Calculated properties

Crystal; Space group; Functional; Remark; Energy relative to the composition-weighted average of W₄S₅Te₃ and Nb₄S₅Te₃ in their Cm forms [meV atom⁻¹]
NbW3S5Te3; Cm; r2SCAN+D3(BJ); doubtful: it includes the strain energy of another functional's geometry; 8.618